Computed values

[r2SCAN+rVV10//rev-vdW-DF2] CH2CHCCCHCHC* → CHCHCCCHCHC* + H* on Ir(100) (remark: not checked against measurements): ΔEr (each adsorbed species calculated separately) = -0.41 eV
[r2SCAN+rVV10//rev-vdW-DF2] loss of a C atom from CCHCCCHCHCC* to the Rh(100) surface, leaving CHCCCHCHCC* + C* (remark: not checked against measurements): ΔEr (each adsorbed species calculated separately) = -0.80 eV
[rev-vdW-DF2] reaction Ru(OH)* + H* → Ru* + H2O* on Al/Ru-terminated RuAl(110) (remark: this method puts whole depositions too far uphill): ΔEr (each adsorbed species calculated separately) = 0.97 eV
[rev-vdW-DF2 on r2SCAN+rVV10 geometries] amorphous phase of GeSe, reaction Ge-Se + HCl → Ge-Cl + H-Se of one molecule with one Ge-Se bond, one scissile bond of 2.55 Å selected for a low-lying transition state, with 2 Se around the target Ge and 2 Ge around the leaving Se, whose other bond is at 107° to it (remark: the same calculation in r2SCAN+rVV10 missed its lab check on reaction energies; a learned potential made the glass; the attacked bond doesn't fully break): product-state energy with the free molecule plus empty glass as the zero of energy (negative = more stable) = 0.10 eV
[r2SCAN+rVV10//rev-vdW-DF2] surface Al–N(CH3)2 bond scission, Al(N(CH3)2)3I* → Al(N(CH3)2)2I* + N(CH3)2*, on the Al-terminated (110) surface of D023 ZrAl3 (remark: this method puts whole depositions too far uphill): ΔEr (each adsorbed species calculated separately) = -1.39 eV
[r2SCAN+rVV10//rev-vdW-DF2] cleavage of hydrogen from surface-bound C2H5, with CH3CH and H both staying adsorbed, on Ni2Al3(10-11) terminated by aluminum (remark: not checked against measurements): ΔEr (each adsorbed species calculated separately) = 0.05 eV
[optB88-vdW//rev-vdW-DF2] surface reaction SiFI_ads → SiI_ads + F_ads on Ti5Si3(0001), Si/Ti termination (remark: not checked against measurements; the program warned about an electronic state): ΔEr (each adsorbed species calculated separately) = -0.73 eV
[rev-vdW-DF2//r2SCAN+rVV10] hydroxylated wz-ZnO ((10-10)) with surface densities of 3.0 terminal OH, 3.0 bridging OH and 3.0 H2O per nm², reaction O-H* + SiH(NMe2)3 → O-SiH(NMe2)2* + HNMe2 (first ligand exchange), 1.34 nm² supercell (remark: not checked against measurements; the by-product is still bonded): reaction energy from separated reactants to adsorbed products, before desorption = -0.28 eV, product desorption energy = 0.00 eV